At the PBEsol ΔSCF on HSE06 geometries level, a Si atom (bonded to 1 O at 1.67 Å and 3 Si at 2.32 to 2.35 Å; 4.1 Å from the defect's centre; 1.0 Å into the Si from the interface) at a Si vacancy (charge 0; 1.0 Å into the Si from the interface) in a stack of SiO2 film on the Si(110) substrate (remark: atoms' shifts narrowly missed their lab check; one small model of the interface; atoms move off their sites; the frozen core made Si's shifts 12% too large in test molecules; not converged with the cell's size) shows a Si 2p core-level shift relative to the same atom in the defect-free structure of -0.03 eV and a Si 2p binding-energy shift excluding final-state screening, vs. the same atom with no defect of -0.02 eV.